The etch step (*NH)2(*O)SiF + CH3F(g) → (*NH)(*O)SiF2 + *NH(CH3) (CH3F breaking the Si-N back bond; NH in place of two of the site's O neighbours) on hydroxylated α-cristobalite SiO<sub>2</sub>(101) surface with a single-silanol density of 4.9 OH/nm² (simulation cell with a 1.63 nm² cross-section parallel to the surface) was studied in transition-state theory on RPBE//r2SCAN+rVV10 (remark: r2SCAN+rVV10 missed its lab check on barriers; a lower path may exist), where its log10 of the rate of crossing the barrier in s⁻¹ (from the gas at 1 Torr, per free site, 25 °C) equals -51.3, its log10 of the rate of crossing the barrier in s⁻¹ (from the gas at 1 Torr, per free site, 250 °C) equals -28.7 and its log10 of the rate of crossing the barrier in s⁻¹ (from the gas at 1 Torr, per free site, 600 °C) equals -16.4.
The reaction N-AlMe(OiPr)* + NH2 → N-Al(OiPr)(CH2)* + NH3 (hydrogen abstraction by a radical; following N-H* + AlMe2(OiPr) → N-AlMe(OiPr)* + CH4; the grafted Al is bonded to one N and one NH2 of the surface) on AlN(10-10) passivated with one NH<sub>2</sub> group per top-layer Al and one H atom per top-layer N (calculated in a cell of 0.93 square nanometers) was studied in transition-state theory on RPBE//r2SCAN+rVV10 (remark: not checked against measurements), where its log10 of the rate of crossing the barrier in s⁻¹ (from the gas at 1 Torr, per free site, 100 °C) equals 1.2, its log10 of the rate of crossing the barrier in s⁻¹ (from the gas at 1 Torr, per free site, 200 °C) equals 1.6, its log10 of the rate of crossing the barrier in s⁻¹ (from the gas at 1 Torr, per free site, 300 °C) equals 1.9 and its log10 of the rate of crossing the barrier in s⁻¹ (from the gas at 1 Torr, per free site, 400 °C) equals 2.2.
The reaction SiH4(g) + H* → SiH3* + H2(g) (exchange with a surface group; the molecule's Si atom gives one of its own H atoms to the leaving group, and takes the surface's) at a surface Si atom on H-covered Si(001)-2×1, strained by −1.5% in its plane (2.29 nm² cell) was studied in transition-state theory on HSE06-D3(BJ)//r2SCAN+rVV10 (remark: not checked against measurements), where its log10 of the rate of crossing the barrier in s⁻¹ (from the gas at 1 Torr, per free site, 400 °C) equals -10.9, its log10 of the rate of crossing the barrier in s⁻¹ (from the gas at 1 Torr, per free site, 600 °C) equals -7.0, its log10 of the rate of crossing the barrier in s⁻¹ (from the gas at 1 Torr, per free site, 800 °C) equals -4.6, its log10 of the rate of crossing the barrier in s⁻¹ (from the gas at 1 Torr, per free site, 1000 °C) equals -2.8, its log10 of the rate constant of crossing the barrier in s⁻¹ (from the adsorbed state, 400 °C) equals -3.9 and its log10 of the rate constant of crossing the barrier in s⁻¹ (from the adsorbed state, 600 °C) equals 0.2.
Within transition-state theory on ωB97M-V//r2SCAN+rVV10 with a CCSD(T) cluster correction, the reaction SiCl2(g) + CH3* → CH2(SiHCl2)* (insertion in a surface bond) at a surface Si atom at a step's edge on bilayer-stepped 4H-SiC(000-1), otherwise H-saturated (co-adsorbed H on an adjacent Si, slab supercell with 2.62 nm² surface area per side) (remark: not checked against measurements) is found to have a log10 of the rate of crossing the barrier in s⁻¹ (from the gas at 1 Torr, per free site, 1100 °C) of -4.3, a log10 of the rate of crossing the barrier in s⁻¹ (from the gas at 1 Torr, per free site, 1350 °C) of -3.3, a log10 of the rate of crossing the barrier in s⁻¹ (from the gas at 1 Torr, per free site, 1600 °C) of -2.5, a log10 of the rate constant of crossing the barrier in s⁻¹ (from the adsorbed state, 1100 °C) of 4.8, a log10 of the rate constant of crossing the barrier in s⁻¹ (from the adsorbed state, 1350 °C) of 6.0 and a log10 of the rate constant of crossing the barrier in s⁻¹ (from the adsorbed state, 1600 °C) of 6.9.
Within transition-state theory on RPBE//r2SCAN+rVV10, the etch step Cl2(g) → Cl (on a further Ge) + Cl (on a further Si), with the surface's Ge-Si parted (the first reaction of Cl2 near the Ge-Si dimer bond of (*Si)2(*SiH)GeH) on 2×1-reconstructed Si<sub>0.5</sub>Ge<sub>0.5</sub>(100) surface, one H per dimer atom (1.22 nm² cell, Ge site starting with one 1.54 Å bond to H and 2.40, 2.41 and 2.44 Å bonds to Si) (remark: r2SCAN+rVV10 missed its lab check on barriers; another bond may react more easily; one random arrangement of the alloy) is found to have a log10 of the rate of crossing the barrier in s⁻¹ (from the gas at 1 Torr, per free site, 25 °C) of -6.0, a log10 of the rate of crossing the barrier in s⁻¹ (from the gas at 1 Torr, per free site, 250 °C) of -2.4 and a log10 of the rate of crossing the barrier in s⁻¹ (from the gas at 1 Torr, per free site, 600 °C) of -0.3.
Within transition-state theory on HSE06-D3(BJ)//r2SCAN+rVV10, the reaction SiH2Cl2(g) → SiHCl2* + H* (dissociative adsorption) at the two atoms of one dimer (bare Ge and bare Ge) on clean Ge(001)-2×1 with −3.0% in-plane biaxial strain (cell cross-section 2.41 nm² parallel to the surface) (remark: r2SCAN+rVV10 missed its lab check on barriers) is found to have a log10 of the rate of crossing the barrier in s⁻¹ (from the gas at 1 Torr, per free site, 300 °C) of 0.5, a log10 of the rate of crossing the barrier in s⁻¹ (from the gas at 1 Torr, per free site, 400 °C) of 0.6, a log10 of the rate of crossing the barrier in s⁻¹ (from the gas at 1 Torr, per free site, 500 °C) of 0.8, a log10 of the rate constant of crossing the barrier in s⁻¹ (from the adsorbed state, 300 °C) of 6.4, a log10 of the rate constant of crossing the barrier in s⁻¹ (from the adsorbed state, 400 °C) of 7.2 and a log10 of the rate constant of crossing the barrier in s⁻¹ (from the adsorbed state, 500 °C) of 7.8.
The etch step *Al + *OH + HF(g) → *Al-F + H2O(g) (HF turning OH into H2O) on α-Al<sub>2</sub>O<sub>3</sub>(0001) (hydroxylated, 15.3 μ-OH nm⁻²) (simulation cell with a 1.37 nm² cross-section parallel to the surface) was studied in transition-state theory on ωB97M-V//r2SCAN+rVV10 (remark: not checked against measurements; a lower path may exist), where its log10 of the rate of crossing the barrier in s⁻¹ (from the gas at 1 Torr, per free site, 250 °C) equals -9.5, its log10 of the rate of crossing the barrier in s⁻¹ (from the gas at 1 Torr, per free site, 600 °C) equals -4.5, its log10 of the rate constant of crossing the barrier in s⁻¹ (from the adsorbed state, 25 °C) equals -22.2, its log10 of the rate constant of crossing the barrier in s⁻¹ (from the adsorbed state, 250 °C) equals -6.9 and its log10 of the rate constant of crossing the barrier in s⁻¹ (from the adsorbed state, 600 °C) equals 1.2.
Within transition-state theory on r2SCAN+rVV10, the etch step *Ga + *NH2 + HF(g) → *Ga-F + NH3(g) (HF turning NH2 into NH3; once the site has reacted with 2 HF) on uncovered GaN (10-10) crystal face (computational cell spanning 0.99 nm² in the surface plane) (remark: not checked against measurements; the products lie above the transition state) is found to have a log10 of the rate of crossing the barrier in s⁻¹ (from the gas at 1 Torr, per free site, 250 °C) of -3.1, a log10 of the rate of crossing the barrier in s⁻¹ (from the gas at 1 Torr, per free site, 600 °C) of -0.6, a log10 of the rate constant of crossing the barrier in s⁻¹ (from the adsorbed state, 25 °C) of -13.8, a log10 of the rate constant of crossing the barrier in s⁻¹ (from the adsorbed state, 250 °C) of -2.1 and a log10 of the rate constant of crossing the barrier in s⁻¹ (from the adsorbed state, 600 °C) of 4.2.
The etch step (*N)2SnF2 + HCl(g) → (*N)SnClF2 + *NH (HCl breaking the Sn-N back bond; once the site has reacted with 1 HF; Sn in place of the reacting Si atom; the site also has a dative bond to *NH2) on (0001) surface of β-Si<sub>3</sub>N<sub>4</sub> terminated by NH<sub>2</sub> (6.0 nm⁻²) and NH (6.0 nm⁻²) (computational cell spanning 1.50 nm² in the surface plane) was studied in transition-state theory on RPBE//r2SCAN+rVV10 (remark: r2SCAN+rVV10 missed its lab check on barriers; a higher saddle may lie on the way), where its log10 of the rate of crossing the barrier in s⁻¹ (from the gas at 1 Torr, per free site, 250 °C) equals -26.9 and its log10 of the rate of crossing the barrier in s⁻¹ (from the gas at 1 Torr, per free site, 600 °C) equals -15.4.
Within transition-state theory on HSE06-D3(BJ)//r2SCAN+rVV10, the reaction O-Hf(NEtMe)3* + H2O → O-Hf(NEtMe)2(OH)* + HNEtMe (co-reactant's ligand exchange; following O-H* + Hf(NEtMe)4 → O-Hf(NEtMe)3* + HNEtMe; the grafted Hf is bonded to two O and one OH of the surface) on hydroxylated monoclinic HfO2(001), with 7.6 bridging OH per nm² (1.06 nm² cell) (remark: r2SCAN+rVV10 missed its lab check on barriers; a higher saddle may lie on the way; the barrier may be largely the molecule's release from another site) is found to have a log10 of the rate of crossing the barrier in s⁻¹ (from the gas at 1 Torr, per free site, 200 °C) of 1.7, a log10 of the rate of crossing the barrier in s⁻¹ (from the gas at 1 Torr, per free site, 300 °C) of 1.7, a log10 of the rate of crossing the barrier in s⁻¹ (from the gas at 1 Torr, per free site, 400 °C) of 1.8, a log10 of the rate constant of crossing the barrier in s⁻¹ (from the adsorbed state, 100 °C) of 1.5, a log10 of the rate constant of crossing the barrier in s⁻¹ (from the adsorbed state, 200 °C) of 3.9 and a log10 of the rate constant of crossing the barrier in s⁻¹ (from the adsorbed state, 300 °C) of 5.5.
Within transition-state theory on RPBE//r2SCAN+rVV10, the ligand transfer F* + SiCl4 → Cl* + SiFCl3, which hands Cl to a top Zn atom (originally bonded to 4 F and 1 O; already with 1 Cl in place of as many F) on fluorinated (10-10) facet of wurtzite-phase ZnO carrying 11.9 F per square nanometre (simulation cell with a 1.34 nm² cross-section parallel to the surface) (remark: r2SCAN+rVV10 missed its lab check on barriers; the surface is metastable, as it has a lower form) is found to have a log10 of the rate of crossing the barrier in s⁻¹ (from the gas at 1 Torr, per free site, 150 °C) of -15.0, a log10 of the rate of crossing the barrier in s⁻¹ (from the gas at 1 Torr, per free site, 250 °C) of -11.9 and a log10 of the rate of crossing the barrier in s⁻¹ (from the gas at 1 Torr, per free site, 350 °C) of -9.9.
The reaction SiH3CH3(g) → SiH2CH3* + H* (dissociative adsorption; SiH2CH3 goes to the Si atom and H to the Ga atom) at the two atoms of one dimer (bare Si and bare Ga) on clean Si(001)-(2×1) (cell cross-section 2.36 nm² parallel to the surface) was studied in transition-state theory on HSE06-D3(BJ)//r2SCAN+rVV10 (remark: r2SCAN+rVV10 missed its lab check on barriers; a lower path may exist), where its log10 of the rate of crossing the barrier in s⁻¹ (from the gas at 1 Torr, per free site, 400 °C) equals 1.4, its log10 of the rate of crossing the barrier in s⁻¹ (from the gas at 1 Torr, per free site, 600 °C) equals 1.7, its log10 of the rate of crossing the barrier in s⁻¹ (from the gas at 1 Torr, per free site, 800 °C) equals 1.9, its log10 of the rate of crossing the barrier in s⁻¹ (from the gas at 1 Torr, per free site, 1000 °C) equals 2.1, its log10 of the rate constant of crossing the barrier in s⁻¹ (from the adsorbed state, 400 °C) equals 7.1 and its log10 of the rate constant of crossing the barrier in s⁻¹ (from the adsorbed state, 600 °C) equals 8.3.